First-principles data

We ran PET-OMAD-S (machine-learned potential) on a neutral Nb vacancy in TiNbZnSn in Pmmm (32-atom cell, from the pure elements) and found that its energy of formation is 0.71 eV.

We ran MACE-MPA-0 (machine-learned potential) on a neutral missing Al atom (site 2 of 5) in Al$_5$As$_2$Sb$_3$ in Cm (pure-element reservoirs, 70-atom supercell) and found that its energy of formation is 2.13 eV.

We ran HSE06 on a neutral missing Al atom in HfAuAl in P$\bar{6}$m2 (pure-element reservoirs, 36-atom supercell) (remark: doubtful: it includes the strain energy of another functional's geometry) and found that its energy of formation is 2.71 eV.

We ran r2SCAN+rVV10 on a neutral missing Pd atom in K$_2$PdF$_3$Cl in Amm2 (pure-element reservoirs, 28-atom supercell) (remark: doubtful: it includes the strain energy of another functional's geometry) and found that its energy of formation is 3.58 eV.

We ran r2SCAN+D3(BJ) on a neutral missing Te atom (site 3 of 3) in Hf$_2$NbS$_3$Te$_3$ in P3m1 (pure-element reservoirs, 36-atom supercell) and found that its energy of formation is 2.92 eV.

We ran PET-OMat-S (machine-learned potential) on a neutral missing Se atom (next to 1 Ag and 3 Cd) in AgCd$_2$GaSe$_4$ in Cm (pure-element reservoirs, 32-atom supercell) and found that its energy of formation is 1.93 eV.

When a neutral missing Mo atom in Ti$_2$WMoTe$_8$ in P$\bar{6}$m2 (pure-element reservoirs, 48-atom supercell) is calculated with r2SCAN+rVV10, the energy of formation is 3.35 eV.

When a neutral missing Ge atom (7-fold site) in Ru$_3$Ge$_7$ in Im$\bar{3}$m (40-atom supercell, Ge-rich conditions) is calculated with SCAN (remark: doubtful: it includes the strain energy of another functional's geometry), the energy of formation is 2.35 eV.

When a neutral As-on-Sb antisite (site 3 of 3) in InGa3AsSb3 in Pmm2 (32-atom cell, from the pure elements) is calculated with PBEsol, the energy of formation is -0.24 eV.

When a neutral missing Zr atom (14-fold site) in Zr$_3$GaO in Cmcm (pure-element reservoirs, 30-atom supercell) is calculated with r2SCAN+D3(BJ)+SOC, the energy of formation is 2.75 eV.

We ran r2SCAN on a neutral Al-on-Rh antisite in Ru2RhCoAl4 in R-3m (32-atom cell, from the pure elements) and found that its energy of formation is 1.77 eV.

We ran LDA on a neutral Ga vacancy in Ti5GaSb2 in I4/mcm (32-atom cell, from the pure elements) (remark: doubtful: it includes the strain energy of another functional's geometry) and found that its energy of formation is 3.77 eV.

When a neutral Nb vacancy in Bi3NbO7 in C2221 (44-atom cell, from the pure elements) is calculated with vdW-DF2 (remark: doubtful: it includes the strain energy of another functional's geometry), the energy of formation is 16.13 eV.

When neutral interstitial Bi in Sr$_2$AuBiO$_6$ in C2/m (pure-element reservoirs, 50-atom supercell) is calculated with PBEsol, the energy of formation is 1.73 eV.

When neutral antisite Hf on the Co sublattice in ScHfCo$_2$ in P4/mmm (pure-element reservoirs, 32-atom supercell) is calculated with PBEsol, the energy of formation is 2.75 eV.

When neutral antisite As on the P sublattice (site 1 of 6) in In$_7$GaP$_6$As$_2$ in Pm (pure-element reservoirs, 32-atom supercell) is calculated with PBEsol, the energy of formation is 0.11 eV.

When a neutral missing Sb atom (site 1 of 3) in Ga$_7$P$_2$As$_2$Sb$_3$ in Cm (pure-element reservoirs, 42-atom supercell) is calculated with vdW-DF3-opt1 (remark: doubtful: it includes the strain energy of another functional's geometry), the energy of formation is 1.61 eV.

We ran PET-OMAD-S (machine-learned potential) on a neutral N vacancy (site 2 of 4) in NbW2AlN4 in Pm (32-atom cell, from the pure elements) and found that its energy of formation is 2.23 eV.

We ran r2SCAN on a neutral missing Ni atom (next to 5 Ni and 7 Pt) in Pt$_7$Ni$_5$ in P2/m (24-atom supercell, Pt-rich conditions) and found that its energy of formation is 1.05 eV.

When a neutral interstitial F atom in Cd$_3$HgZn$_4$S$_8$ in Pm (pure-element reservoirs, 32-atom supercell) is calculated with r2SCAN, the energy of formation is -1.45 eV.

When neutral antisite Ag on the Sb sublattice (site 2 of 2) in AgSbTe$_2$ in P$\bar{3}$m1 (pure-element reservoirs, 36-atom supercell) is calculated with TM (remark: doubtful: it includes the strain energy of another functional's geometry), the energy of formation is -0.21 eV.

We ran PBEsol on a neutral interstitial F atom in RbZn$_4$As$_3$ in P4/mmm (pure-element reservoirs, 32-atom supercell) and found that its energy of formation is -2.35 eV.

We ran MACE-MPA-0 (machine-learned potential) on a neutral missing Sb atom (site 2 of 4) in Al$_3$PSb$_2$ in Pm (pure-element reservoirs, 48-atom supercell) and found that its energy of formation is 2.56 eV.

We ran rVV10 on a neutral S vacancy (site 2 of 3) in Hf2Zr2S3Se5 in P1 (48-atom cell, from the pure elements) and found that its energy of formation is 3.56 eV.